Computed values

Cl-terminated α-cristobalite SiO2(101) (4.9 Cl/nm²), reaction Cl* + BuSH → SBu* + HCl (BuSH = butanethiol), 1.63 nm² supercell, gas pressure 10 Pa / transition-state theory on rev-vdW-DF2//r2SCAN+rVV10 (remark: not checked against measurements) / Arrhenius-form activation energy for release of the gaseous product from the surface at 250 °C 0.23 eV / log10(k_des/s⁻¹) of the gaseous product at 250 °C 12.6